First-principles data

[HSE06] orthorhombic FrPdH2 [#63]: calculated bandgap energy = 0.00 eV